Calculated properties

According to r2SCAN, a Zn substitutional on Al in V₂AlC in P6₃/mmc, #194 has a magnetic moment of Zn of 0 μB, a relaxation volume of -0.2 Å³, a shortest Zn-V distance of 2.73 Å and a shortest Zn-Al distance of 2.86 Å.